Calculated properties

## m-HfO2, complex of a silicon substitutional on hafnium and an yttrium substitutional on hafnium, charge 0, spin 1/2, about C1 symmetry, nucleus: Si with 5 O at 1.67 to 1.84 Å, part of the defect, 2.95 Å from the atom with the most spin
HSE06 results
remark: a lower, rearranged state exists
spin density integrated over the atom's Voronoi cell: -0.004 electrons
PAW-sphere s spin population of the atom: -0.002 electrons
PAW-sphere p spin population of the atom: -0.004 electrons